Compound; Symmetry; System; Functional; Remark; Result
amorphous SiO2 after drying, with exposed, strained Si and a free OH coverage of 1.4 per nm²; -; reaction Si3H8 → SiH2(SiH3)* + SiH3* (opening one of the surface's Si-O bonds), cell footprint 1.45 nm²; r2SCAN+rVV10; "not checked against measurements; one patch of a glass that a learned potential made; the slab has a lower form"; reaction energy with the products still adsorbed, referenced to the separated reactants -1.31 eV
gas-phase activation of SiH2Cl2 by Rh(acac)(CO) to give the oxidative-addition product Rh(SiH2Cl)(acac)Cl(CO); -; acac: acetylacetonate; PBE0-D3(BJ)//ωB97X-D3(BJ); the same calculation in ωB97M-V missed its lab check on activation energies; enthalpy change at 298 K from the separated reactants to the singlet activated complex of step 2 of 2 -94.5 kJ mol⁻¹
lone cobalt adatom on a pseudomorphic Cu monolayer film on Mo(110); -; -; r2SCAN+rVV10; "not checked against measurements; the adatom is metastable, as it's lower once it enters or rearranges the surface; it's partly embedded in the top layer; the added element's arrangement is assumed"; "adatom migration barrier for hopping in the most favorable direction 0.616 eV; exchange diffusion barrier with a surface atom 0.003 eV"
InGaZnO4; P2/m; complex formed by a hydrogen interstitial and a vacant oxygen site (H_{i}–Va_{O}), ordered-cation cell, O site, neighbours 1 Ga + 3 In, d_avg = 2.15 Å, M = 0 μB (q = +3), M = 1 μB (q = +2), metastable at q = +2; DFT-HSE06; "one charge is never the lowest (negative U); the pair isn't bound at some charges; an unsure charge correction; from an extrapolated curve; such barriers missed their lab check, and real ones can be far lower"; "classical electron capture barrier at charge +3 from the configuration coordinate diagram 0.03 eV; Marcus barrier for electron capture in charge state +3 0.05 eV; Marcus-theory energy barrier to hole capture, initial charge +2 1.03 eV"
a-Si3N4 slab terminated by NH2 (4.3 nm⁻²) and NH (4.3 nm⁻²); -; reaction Ge2H6 → Ge2H5* + H* (with the H going to the surface's N, opening one of the surface's Si-N bonds), 10 Pa gas pressure, 1.16 nm² cell; transition-state theory on r2SCAN+rVV10; "this method missed its lab check on sticking probabilities; its edge-sharing tetrahedra may be unusually reactive; one patch of a glass that a learned potential made; the slab has a lower form; with estimated vibrations"; "Arrhenius Ea of the reaction from the adsorbed state at 250 °C 0.77 eV; log10 A (s⁻¹), reaction from the adsorbed state, 250 °C 12.8; lg(k/s⁻¹) for the reaction starting from the adsorbed state, 250 °C 5.4; base-10 logarithm of the reverse rate coefficient in s⁻¹ at 250 °C 9.4; log10 of the forward rate per site in s⁻¹ at 250 °C, ignoring the reverse reaction -2.6"
β-Ga2O3; -; substitutional tellurium impurity at the oxygen site (Te_{O}), 3-coordinate O site, mean O–Ga bond length 1.91 Å, spin-only moments 1 μB (charge +3) and 0 μB (charge +2); DFT-r2SCAN; "one charge is never the lowest (negative U); such energies were too low in their lab check"; vertical emission energy for radiative capture of an electron by the defect in charge state +3 1.22 eV
reaction NH3* → NH2* + H* on Ru(0001) precovered with 1.3 dmpd per nm²; -; 1.59 nm² cell, dmpd: 2,4-dimethylpentadienyl; harmonic transition-state theory on optB88-vdW//rev-vdW-DF2; "the same calculation in rev-vdW-DF2 missed its lab check on clean surfaces' barriers; any barrier to entering the layer is left out"; log10 of the reactive sticking coefficient at 300 °C, neglecting site blocking by the layer -3.9
isolated C⁰–Ir⁰ atom pair; -; lowest state identified, atoms colliding head-on, vs. initial relative kinetic energy; scalar-relativistic Hartree-Fock; not checked against measurements; "classical turning point at 300 eV 0.648 angstrom; classical turning point at 1000 eV 0.4454 angstrom; classical turning point at 3000 eV 0.2968 angstrom"
O vacancy with added F near the amorphous Al2O3/amorphous InGaZnO4 interface; -; depth in a-InGaZnO4 = 1.6 Å, relative to interface 2; DFT-HSE06; one site in one model; "M_tot (spin) for charge state +1 0.00 μ_B; shortest bond length of the F atom, to Zn, charge state +1 1.948 angstrom; atomic charge of F in the intrinsic atomic orbital basis, charge state +1 -0.65 e"
amorphous multicomponent oxide with In, Ga and Zn cations in a mole ratio of 1:1:4; -; "In atom (neighbours O at 2.07, 2.10, 2.10, 2.24 and 2.33 Å; nearest metal Zn at 3.06 Å; 4.61 Å from the defect) at an O vacancy (charge +1; the missing O was bonded to 2 Ga and 1 Zn; nearest metals Ga at 1.6 Å, Zn at 1.8 Å, Ga at 2.0 Å, Ga at 3.3 Å and Ga at 3.4 Å)"; HSE06 on r2SCAN geometries; "a learned potential made the glass; it may ionize in a larger cell; this form is never the stable one in HSE06"; "spin-up minus spin-down s-electron count in the atomic PAW sphere 0.012 electrons; p spin population ρp inside the atom's PAW sphere 0.005 electrons; d-projected spin population within the atomic PAW sphere 0.000 electrons"
Ti(CH3C(CH2)CH3)F3 adsorbed on Al-terminated γ-TiAl(110); -; -; rev-vdW-DF2; this method missed its lab check; formation energy w.r.t. Ti(s) + CH4(g) + HF(g) + H2(g) -3.41 eV
Ti solute atom in the Σ7 (321)/[-111] symmetric tilt GB in face-centred cubic Ir; -; Γ = 1/0.83 atoms/nm²; RPBE; only its sign in r2SCAN was checked against measurements; Rice-Wang change in work of separation per solute atom, solute left in its as-cleaved position (negative if embrittling) 0.26 eV
Mg-substituted polar orthorhombic Hf0.5Zr0.5O2 with Mg on 3.12% of cation sites and 1.56% of the O sites vacant to compensate it; -; (111) film biaxially strained by 0%, one Zr16Hf15MgO63 SQS, P reversal in 32 f.u., lowest path found, path unconstrained; r2SCAN+rVV10; "not checked against measurements; its saddle is one of uniform reversal"; ferroelectric switching barrier 45.3 meV per formula unit
Gd-substituted polar orthorhombic Hf0.5Zr0.5O2 with Gd on 6.25% of cation sites and 1.56% of the O sites vacant to compensate it; -; film orientation (111), biaxial strain -1%, one Hf15Zr15Gd2O63 SQS, switching path: uniform, polar ↔ spacer layer swap; DFT-r2SCAN; not checked against measurements; "ferroelectric switching barrier 49.0 meV per formula unit; energy of the switched state referenced to the as-built state, dopants staying on the same sites 19.7 meV per formula unit; spontaneous polarisation along c, taken as half the switched charge 48.9 μC cm⁻²"
adsorption layer of (CH3)3CN on the (10-11) facet of epsilon-phase TaN with nitrogen termination; -; 1.96 nm² of surface per periodic cell; RPBE//rev-vdW-DF2; not checked against measurements; adlayer energy of formation normalized per adsorbate, 3.6 adsorbates per nm², reference gases CH4, NH3 and H2 2.91 eV
Mg-substituted polar orthorhombic Hf0.5Zr0.5O2 with Mg on 6.25% of cation sites and 3.12% of the O sites vacant to compensate it; -; (111) film, 0% biaxial strain, one Hf15Zr15Mg2O62 SQS; DFT (LDA); not checked against measurements; "cell parameter a 5.176 angstrom; lattice constant b 5.008 angstrom; lattice constant c 5.016 angstrom"